First-principles data

## orthorhombic Sc4As3Se (#65)
DFT (PBEsol) results
K_0: 93 GPa

## hexagonal BiInO2 (bismuth indium oxide) (#194), (21-30) surface
r2SCAN+rVV10 results
workfunction: 3.8 eV

## CaBeO2 (P212121)
hybrid DFT (HSE06) results
calculated VBM–CBM gap: 7.1 eV

## monoclinic intermetallic CsAu2Bi2 (#12), neutral point defect v(Bi), in the bismuth-rich limit
r2SCAN+rVV10 results
defect formation energy: 0.9 eV